Formula	Symmetry	Functional	Saturation magnetic polarisation J_s [T]	Spin polarization P at the Fermi energy [%]	experiment
GaVCo2	P4/mmm	DFT (r2SCAN)	0.53	81	GaVCo2 (L2_1, Fm-3m): saturation moment per atom 0.487 μB
Mn2ScYSi2C	Cm	DFT (r2SCAN)	0.007	5	-